Within r²SCAN+U ΔSCF, scaled to measurement, monoclinic AlSrF5 (space group C2/c) is found to have an estimated energy of the first 4f–5d absorption band of Eu²⁺ of 3.45 eV.
Within r²SCAN+U ΔSCF, scaled to measurement, fluorite-type BaBr2 is found to have an estimated energy of the first 4f–5d absorption band of Eu²⁺ of 3.21 eV.
cubic Ba4KB3N6 (space group Im-3m) was studied in r²SCAN+U ΔSCF, scaled to measurement, where its estimated energy of the first 4f–5d absorption band of Eu²⁺ equals 2.44 eV.